First-principles data

compound & space group & system & theory & result & experiment \\
\hline
niobium & Fddd & +1.5% biaxial strain in (010), no Poisson relaxation & DFT-r2SCAN & electronic density of states near the Fermi level (within about 0.2 eV) 1.113 states/eV per atom; mean Fermi speed 5.488 10⁵ m/s; elastic strain energy 9.191 meV atom⁻¹; mean in-plane stress σ$_∥$ (positive = tensile) 5.168 GPa & - \\
MnGaGe (manganese gallium germanide) & P4/nmm & shear strain of +2.25% between the [110] and [001] directions & WC & electronic density of states near the Fermi level (within about 0.2 eV) 0.517 states/eV per atom; spin polarization near the Fermi level 16.59 %; highest spin moment of any atom 2.286 Bohr magnetons & unstrained MnGaGe (Cu2Sb type, P4/nmm): ordered moment = 1.66 μB (for Mn, M(I) site) \\
Pt2Se3Te & P3m1 & - & vdW-DF-cx & electronic density of states near the Fermi level (within about 0.2 eV) 0.323 states/eV per atom & - \\
manganese disilicide & Fm$\bar{3}$m & - & PBEsol+SOC & electronic density of states near the Fermi level (within about 0.2 eV) 0.752 states/eV per atom; highest spin moment of any atom 1.605 Bohr magnetons; magnitude of the largest atomic orbital magnetic moment 0.030 Bohr magnetons & - \\
Y2SiTe & I41/amd & - & DFT (LDA) & electronic density of states near the Fermi level (within about 0.2 eV) 0.211 states/eV per atom & - \\
TiZrCGe & P$\bar{6}$m2 & - & HSE12s & electronic density of states near the Fermi level (within about 0.2 eV) 0.278 states/eV per atom & - \\
ZrCuInAl & Pmmm & - & DFT-HSE06 & electronic density of states near the Fermi level (within about 0.2 eV) 0.274 states/eV per atom; mean Fermi speed 7.139 10⁵ m/s & - \\
Ta5Ni2 & I4/mmm & on the lattice of Ta5Pd2 & DFT-PBEsol & electronic density of states near the Fermi level (within about 0.2 eV) 1.006 states/eV per atom & - \\
ScZrAu$_6$ intermetallic & P4/mmm & keeping the ScZrRh$_6$ lattice & DFT-r2SCAN & electronic density of states near the Fermi level (within about 0.2 eV) 0.796 states/eV per atom & - \\
Hf$_3$Si$_2$ (hafnium silicide) & P4/mbm & (110)-plane biaxial strain: -2% & DFT-HSE06 & electronic density of states near the Fermi level (within about 0.2 eV) 0.513 states/eV per atom; elastic strain energy 13.94 meV atom⁻¹; mean in-plane stress σ$_∥$ (positive = tensile) -6.248 GPa & - \\
LaCo$_2$PbSi (lanthanum cobalt lead silicide) & I4mm & - & DFT (LDA) & electronic density of states near the Fermi level (within about 0.2 eV) 0.799 states/eV per atom & - \\
Pt$_2$CuLi intermetallic & Fm$\bar{3}$m & keeping the Pt$_2$CuZn lattice & DFT-PBEsol & electronic density of states near the Fermi level (within about 0.2 eV) 0.798 states/eV per atom; mean Fermi speed 3.472 10⁵ m/s; unscreened plasma energy averaged over polarisation directions 5.630 eV; ρ × λ (directional average) 8.561 10⁻¹⁶ Ω m² & - \\
AgGaSn$_2$ intermetallic & P4/mmm & - & DFT-r2SCAN & electronic density of states near the Fermi level (within about 0.2 eV) 0.361 states/eV per atom & - \\
NiAl$_7$ intermetallic & C2/m & - & DFT-PBEsol & electronic density of states near the Fermi level (within about 0.2 eV) 0.379 states/eV per atom; G$_{VRH}$ 44.63 GPa; Young's modulus E in the Hill approximation 116.8 GPa; ν$_H$ 0.308; longitudinal wave speed c$_L$ in a polycrystal 6.851 km/s; transverse elastic wave velocity in the polycrystal 3.605 km/s & - \\
NbPtSi (niobium platinum silicide) & P6$_3$mc & keeping the HfPtSi lattice & DFT-r2SCAN & electronic density of states near the Fermi level (within about 0.2 eV) 0.967 states/eV per atom; unscreened plasma energy averaged over polarisation directions 3.121 eV; bare in-plane plasma frequency ω$_p$,ab 2.676 eV; ω$_p$ ∥ c 3.860 eV; ρ × λ (directional average) 13.32 10⁻¹⁶ Ω m²; (ρλ)_ab 15.54 10⁻¹⁶ Ω m² & - \\
Ge$_3$N$_2$ & R$\bar{3}$m & - & revTPSS & electronic density of states near the Fermi level (within about 0.2 eV) 0.240 states/eV per atom & - \\
Pb3Si2C3 & Fmm2 & - & DFT-PBEsol & electronic density of states near the Fermi level (within about 0.2 eV) 0.533 states/eV per atom & - \\
TiPd$_2$ intermetallic & I4/mmm & ε_[001] = -1%, uniaxial & LDA+SOC & electronic density of states near the Fermi level (within about 0.2 eV) 0.724 states/eV per atom; mean Fermi speed 3.083 10⁵ m/s & - \\
Zr$_2$Fe$_2$Al intermetallic & Immm & ε_[100] = -1.5%, uniaxial & HSE12 & electronic density of states near the Fermi level (within about 0.2 eV) 0.393 states/eV per atom; elastic strain energy 1.853 meV atom⁻¹; σ$_{uniaxial}$ (tensile > 0) -2.692 GPa & - \\
Pb$_7$Sn$_3$ intermetallic & C2/m & - & DFT-HSE06 & electronic density of states near the Fermi level (within about 0.2 eV) 0.450 states/eV per atom & - \\
AgScZr$_2$ intermetallic & Pmm2 & - & DFT-r2SCAN & electronic density of states near the Fermi level (within about 0.2 eV) 1.197 states/eV per atom; mean Fermi speed 2.276 10⁵ m/s; unscreened plasma energy averaged over polarisation directions 3.530 eV; ρ × λ (directional average) 12.49 10⁻¹⁶ Ω m² & - \\
ordered In$_{0.5}$Ga$_{0.5}$ & P$\bar{6}$m2 & - & DFT-PBEsol & electronic density of states near the Fermi level (within about 0.2 eV) 0.438 states/eV per atom; mean Fermi speed 13.56 10⁵ m/s; unscreened plasma energy averaged over polarisation directions 10.51 eV; bare in-plane plasma frequency ω$_p$,ab 10.23 eV; ω$_p$ ∥ c 11.05 eV; ρ × λ (directional average) 6.691 10⁻¹⁶ Ω m² & - \\
orthorhombic chromium monoboride & - & shear strain of +2.25% between the [001] and [010] directions & r2SCAN-L & electronic density of states near the Fermi level (within about 0.2 eV) 0.671 states/eV per atom; mean Fermi speed 3.293 10⁵ m/s; elastic strain energy 2.866 meV atom⁻¹; stress in shear 4.986 GPa & - \\
1T-niobium ditelluride & P$\bar{3}$m1 & 2 GPa & optB88-vdW & electronic density of states near the Fermi level (within about 0.2 eV) 0.698 states/eV per atom; mean Fermi speed 4.127 10⁵ m/s & - \\
Pt$_5$In intermetallic & P$\bar{6}$2m & (0001)-plane biaxial strain: +1.6% & DFT-PBEsol & electronic density of states near the Fermi level (within about 0.2 eV) 1.059 states/eV per atom; elastic strain energy 6.532 meV atom⁻¹; mean in-plane stress σ$_∥$ (positive = tensile) 4.048 GPa & - \\
YAu$_2$AgGa$_2$ intermetallic & P$\bar{3}$m1 & - & TM & electronic density of states near the Fermi level (within about 0.2 eV) 0.468 states/eV per atom & - \\
MoNiCu$_2$ intermetallic & P4mm & - & HISS & electronic density of states near the Fermi level (within about 0.2 eV) 0.468 states/eV per atom; mean Fermi speed 4.845 10⁵ m/s & - \\
Hg$_2$Cu$_3$ intermetallic & C2/m & - & HISS & electronic density of states near the Fermi level (within about 0.2 eV) 0.228 states/eV per atom & - \\
MgYCu$_4$ intermetallic & F$\bar{4}$3m & - & HISS & electronic density of states near the Fermi level (within about 0.2 eV) 0.350 states/eV per atom & - \\
SnCGeSi$_5$ & Pmm2 & shear strain of +4.5% between the [001] and [010] directions & DFT (LDA) & electronic density of states near the Fermi level (within about 0.2 eV) 0.080 states/eV per atom & - \\
NiSi2 & Fm-3m & +3% uniaxial strain along [110], other dimensions held & vdW-DF2 & electronic density of states near the Fermi level (within about 0.2 eV) 0.343 states/eV per atom; mean Fermi speed 7.168 10⁵ m/s; elastic strain energy 6.361 meV atom⁻¹; σ$_{uniaxial}$ (tensile > 0) 4.504 GPa & - \\
ordered ZnGa$_{0.5}$Al$_{0.5}$ & C2/m & 12 GPa & mBEEF & electronic density of states near the Fermi level (within about 0.2 eV) 0.274 states/eV per atom; mean Fermi speed 14.28 10⁵ m/s & - \\